HSE06 predicts that substitutional Ba on the W site in O3 W1 in P2_1/c, no. 14 has a shortest Ba–O bond length, q = 0 of 2.42 angstrom, a Ba dopant offset from the lattice site at q = 0 of 0.98 angstrom, a shortest Ba–O bond length, q = -2 of 2.41 angstrom, a Ba dopant offset from the lattice site at q = -2 of 0.63 angstrom, a shortest Ba–O bond length, q = -4 of 2.35 angstrom and a Ba dopant offset from the lattice site at q = -4 of 0.52 angstrom.
DD-RSH-CAM predicts that substitutional Ba on the Ta site in LiNbO3-type LiTaO3 has a shortest Ba–O bond length, q = -3 of 2.35 angstrom and a Ba dopant offset from the lattice site at q = -3 of 0.36 angstrom.